Computed values

compound  case  method  remark  ⁶⁷Zn NMR quadrupolar coupling parameter C_Q [MHz]  asymmetry parameter η of the electric field gradient tensor
low-density a-InGaZnO4 (ρ = 5.53 g/cm³)  Zn atom (bonded to 4 O at 1.94 to 2.02 Å) (the lower in coupling of 2 such), quenched sample no. 7, free of defects  r2SCAN meta-GGA  such values missed their lab check; a learned potential made the glass  13.4  0.75